Computed values

Calculations on H3O⁺-mediated Si–O bond hydrolysis in Si(OH)F2–OSiH3 (SiO2 cluster model) in aqueous solution (3 additional explicit water molecules, 1 M etchant, associative mechanism) with r2SCAN-D4/SMD//B3LYP-D4 (remark: this method missed its lab check; probably too high, as the hydronium must stay beside the bond) yield a ΔG‡ of TS4 measured from the separated reactants at 25 °C (Si–O scission and H transfer) of 65.9 kJ mol⁻¹ and a relative free energy of the product complex (PC) at 25 °C, with the sum of the isolated reactants set to zero of 46.0 kJ mol⁻¹.
Calculations on the reaction HCl* → Cl* + H* on Al-terminated θ-CuAl2(001) precovered with 9.6 Cl per nm² (1.46 nm² cell) with harmonic transition-state theory on RPBE//rev-vdW-DF2 (remark: the surface itself rearranges; the layer has a lower arrangement that the search missed; may include a further rebuilding of the surface) yield a log10 of the rate constant of the forward reaction in s⁻¹ at 200 °C of 3.3, a log10 of the rate constant of the forward reaction in s⁻¹ at 300 °C of 4.8 and a log10 of the rate constant of the forward reaction in s⁻¹ at 400 °C of 5.8.
Calculations on the Sr_Zr–H_i center in m-ZrO2 (C1 geometry, q = -1) with PBEsol at r2SCAN's lattice (remark: the structure may be metastable in r2SCAN) yield a length of the defect's H-O bond of 1.000 Å and a H···O distance from the defect H atom to the nearest acceptor it points toward of 1.739 Å.
With ωB97M-V/C-PCM//B3LYP-D4, we obtain for the aqueous cleavage of the Si-O bond of Si(CH3)2(OH)-OH (a cluster model of a low-k organosilicate) by HF with H3O⁺ (3 further explicit waters, etchant at 1 mol/L, its parts already together, direct path with no adduct) (remark: this method missed its lab check) a reactant-complex free energy at 25 °C, referenced to the free reactants of 2.1 kJ mol⁻¹, a G_rel of the TS (Si–F formation + Si–O scission + 3 H transfers, 25 °C, zero at isolated reactants) of 53.0 kJ mol⁻¹ and a relative free energy of the product complex (PC) at 25 °C, with the sum of the isolated reactants set to zero of -22.2 kJ mol⁻¹.
With ωB97M(2) with measured sublimation enthalpies and rev-vdW-DF2's formation energy of the solid, we obtain for the reaction 3 Rh(acac)3(g) + 4 SiH3N(CH3)2(g) → Rh3Si4(s) + 4 CH3NCH2(g) + 9 CH3CCH(g) + 63/8 CH2CO(g) + 9/4 CO2(g) + 8 H2(g) + 45/8 H2O(g) (acac: acetylacetonate) (remark: the same calculation in ωB97M-V missed its lab check) a ΔHr at 298 K of 24.61 eV.
Calculations on hydrogen diffusion from below toward the Ru(0001) surface (the most weakly bound atom of an adsorbed layer of 15.7 H atoms/nm² (9 per cell), with the others left on the surface, from its most stable site up to 2.15 Å deep to that on the surface, no tunneling) with rev-vdW-DF2 + harmonic transition-state theory (remark: not checked against measurements) yield a log₁₀(k/s⁻¹) at 200 °C of 11.9, a log₁₀(k/s⁻¹) at 300 °C of 12.1 and a log₁₀(k/s⁻¹) at 400 °C of 12.3.
Calculations on an O atom (bonded to 2 Ga and 1 Zn; 2.87 Å from the defect) at an O vacancy (charge +2; the missing O was bonded to 2 In and 1 Ga; nearest metals Ga at 2.0 Å, In at 2.0 Å, In at 2.9 Å, In at 3.4 Å and Ga at 3.5 Å) in non-crystalline In–Ga–Zn oxide with [In]:[Ga]:[Zn] = 1:2:1 with HSE06 on r2SCAN geometries (remark: such values missed their lab check; a learned potential made the glass; includes a lasting rearrangement of the glass) yield a ¹⁷O quadrupole coupling constant (C_Q) of 5.15 MHz.
Calculations on tin cluster (n = 2) on a bare TiN(111) substrate with an titanium-terminated surface (lowest total energy among the structures sampled, no cluster-surface reaction) with r2SCAN+rVV10 (remark: this method missed its lab check; the program warned about an electronic state; the slab's magnetism may be an artefact) yield an Eb = [n E_adatom/slab − E_cluster/slab − (n − 1) E_slab]/n of 0.16 eV, a single-atom removal energy, referenced to an isolated adatom on the surface of 0.33 eV and an average binding energy per atom of the supported cluster, free-atom reference (positive = bound) of 4.69 eV.
Calculations on an O atom (neighbours Ga at 1.87 Å (which has 3 O), In at 2.06 Å (5 O), In at 2.15 Å (6 O); 3.54 Å from the defect) at an O vacancy holding one H (charge -1; as H on metal; the missing O was bonded to 2 In, 1 Ga and 1 Zn; nearest metals Ga at 1.9 Å, Zn at 1.9 Å, In at 2.1 Å, In at 2.3 Å and In at 3.7 Å) in non-crystalline In–Ga–Zn oxide with [In]:[Ga]:[Zn] = 3:1:2 with DFT-r2SCAN (remark: such values missed their lab check; a learned potential made the glass; metals trap two of the electrons, and in HSE06 such forms are almost never as stable as charge +1) yield a ¹⁷O quadrupole coupling constant (C_Q) of 5.36 MHz and an asymmetry parameter η of the electric field gradient tensor of 0.37.
Calculations on gaseous ZnH(OMe) with PBE0-D3(BJ) yield a Zn-H bond distance, center to ligand of 1.495 Å, a Zn-O bond distance, center to ligand of 1.759 Å, an IAO atomic charge at the Zn center of 1.20 e and a QTAIM atomic charge q(Zn) at the central atom of 0.94 e.
Calculations on C on S's site next to C on S's site in 2H-WS2 (P63/mmc) (2H polytype, at the measured lattice, charge -2, atom: W with 2 C at 2.03 Å and 4 S at 2.39 Å, 2.0 Å from the defect) with DFT-r2SCAN yield a ground-state Bader charge of W of 1.54 e and a defect-induced change in the Bader charge on tungsten of 0.16 e.
With DD-RSH-CAM, we obtain for a Pb_Mg center in MgO (remark: a charge may not be stable) a PL FWHM (300 K, hole capture, initial charge +1) of 0.85 eV.
With PBE0-D3(BJ)//ωB97X-D3(BJ), we obtain for the gas-phase dissociative ionization e⁻ + Re(NMe2) → Re⁺ + NMe2 + 2 e⁻ (remark: not checked against measurements) a thermochemical threshold at 0 K of 9.81 eV.
Calculations on (dimethylamino)trimethylsilane adsorbed on Si(110), with one H on each top Si atom (1.25 nm² cell) with ωB97M-V//r2SCAN+rVV10 (remark: not checked against measurements) yield an energy of molecular adsorption, with negative values meaning bound of -0.53 eV.
With DFT-HSE06, we obtain for interstitial Cl in cubic SrTiO3 (Pm-3m) (with the pure elements as reservoirs) (remark: a lower state may be missing; the guest may have taken a host atom's site; not checked against measurements) a ΔHf (EF = E_VBM + Eg/2) of 3.82 eV, a stable charge state q at midgap EF of 1 e, a charge-state +1 formation energy (EF at the VB maximum) of 2.16 eV and a charge-state -1 formation energy (EF at the VB maximum) of 6.14 eV.
Calculations on YNi4Si (Cmmm, no. 65) (with b the longer of the a and b axes) with DFT-r2SCAN (remark: not checked against measurements) yield a specific Sharvin conductance, (111) plane of 0.660 ×10¹⁵ S/m² and an orientation-averaged ballistic conductance per unit area of 0.670 ×10¹⁵ S/m².